PBEsol on HSE06 geometries predicts that Cr(Ti) in rutile titania in P4_2/mnm, no. 136 (charge -1, spin 3/2, about D2h symmetry, nucleus: Ti with 6 O at 1.89 to 2.00 Å, 2.91 Å from the atom with the most spin, mean of 2 alike) has a net spin within the atom's Voronoi cell of 0.024 electrons.
optB86b-vdW on r2SCAN geometries gives Sb(N) in zirconium mononitride in Fm-3m, no. 225 (remark: not checked against measurements) a dissolution energy of Sb with bulk Sb and N2 as reference states of 9.44 eV.